Q: What does PBE give for a sheet of TiVO4?
A: The density of states N(E) averaged over approximately E_F ± 0.2 eV is 0.590 states/eV per atom, the spin polarisation of the electronic states near the Fermi level is 100 % and the largest single-site spin moment (m_max) is 0.967 μB.

Q: What does PBE give for HfTaNbN3 (Imm2) (at 16 GPa)?
A: The density of states N(E) averaged over approximately E_F ± 0.2 eV is 0.322 states/eV per atom.

Q: What does PBEsol give for MnCoSe (F-43m)?
A: The density of states N(E) averaged over approximately E_F ± 0.2 eV is 0.543 states/eV per atom, the avg. Fermi velocity v_F is 2.965 10⁵ m/s, the spin polarisation of the electronic states near the Fermi level is 98.53 % and the largest single-site spin moment (m_max) is 3.366 μB.

Task: estimate the LDA result for L12 Pt3In.
Answer: density of states N(E) averaged over approximately E_F ± 0.2 eV 0.735 states/eV per atom and avg. Fermi velocity v_F 4.025 10⁵ m/s